Compound & Case & Method & Remark & Isotropic hyperfine coupling constant of ¹⁷⁷Hf [MHz] & Dipolar ¹⁷⁷Hf hyperfine coupling constant T (A∥ = a$_{iso}$ + 2T) [MHz] \\
\hline
monoclinic hafnia & Ru interstitial (Ru$_\text{i}$), charge +3, spin 1/2, about Ci symmetry, nucleus: Hf with 7 O at 2.03 to 2.22 Å, 3.0 Å from the atom with the most spin, mean of 2 alike & r²SCAN on HSE06 geometries & hardly checked against measurements for such a metal; the isotropic part lacks core polarization & 8.21 & 0.44 \\